DFT results

- MgCl$_2$(10-14) facet, reaction Mg* + en(g) → Mg(en)* (en = ethylenediamine) at a top Mg atom (originally bonded to 5 Cl), 1.56 nm² cell: r²SCAN+rVV10 (remark: not checked against measurements) reaction energy of the ligand's uptake -1.94 eV